## clean (100)-oriented TiN surface, full inhibitor layer of 3-hexyne (bound by hexyne → C6H9* + ½ H2), grafting density 2.8 molecules/nm², 1.78 nm² simulation cell
r2SCAN+rVV10 results
remark: its electronic state is in doubt
average C-Ti bond length to the surface: 2.38 angstrom
mean Q_Bader of a molecule's largest adsorbed fragment: -0.60 e
change in surface dipole moment per simulation cell from the uninhibited surface (positive when its positive end faces outward): -0.42 e Å